Computed values

Compound  Symmetry  Method  Result
WRe3N  P63mc  DFT-r2SCAN  B0 393 GPa
tetragonal LiReO2F4  P-421m  DFT-HSE06  calculated VBM–CBM gap 5.01 eV
orthorhombic RbNaPtAs2  Pbcm  DFT-r2SCAN  mass density 4.61 g/cm3; energy relative to competing phases 61 meV/atom; cohesive energy Ec 3.20 eV atom⁻¹
hexagonal Sc3Ni2Si4  P-62m  DFT-PBE  mass density 4.23 g/cm3; energy relative to competing phases 92 meV/atom; cohesive energy Ec 5.21 eV atom⁻¹; total DOS at the Fermi energy 0.54 per eV per atom
monoclinic silver chromium disulfide  C2/m  DFT-PBE  mass density 4.77 g/cm3; energy relative to competing phases -6 meV/atom; cohesive energy Ec 3.71 eV atom⁻¹
orthorhombic RbAgGe2S5  P2221  r²SCAN+rVV10  mass density 3.88 g/cm3; energy relative to competing phases 32 meV/atom; cohesive energy Ec 3.65 eV atom⁻¹
orthorhombic Rb2Ni3As4  Fmmm  r²SCAN+rVV10  formation energy from the elements -0.04 eV atom⁻¹
monoclinic Li3Ba2NbN4  C2/c  DFT-r2SCAN  formation energy from the elements -0.99 eV atom⁻¹
triclinic CaU3O10  P-1  DFT-r2SCAN  mass density 6.85 g/cm3; cohesive energy Ec 6.66 eV atom⁻¹
trigonal Mn2TeO6  P-31c  r²SCAN+rVV10  formation energy from the elements -1.71 eV atom⁻¹
trigonal RaTaCl7  P312  DFT-PBE  mean atomic volume 39.2 Å³ per atom
orthorhombic NaCoH4  Cmcm  DFT-PBE  formation energy from the elements -0.03 eV atom⁻¹
cubic TiNiSi  F-43m  DFT-PBE  net spin moment 0.00 μB/atom
orthorhombic LaYGe3  C2221  DFT-r2SCAN  mean atomic volume 24.4 Å³ per atom
NaPt7Zn4  I4/mmm  DFT-r2SCAN  net spin moment 0.00 μB/atom
tetragonal MgV2O4  I41/a  r²SCAN+U  B0 176 GPa